DFT results

According to PBE+D3(BJ), CdLi (P-6m2) has a volume of 18.5 Å³/atom.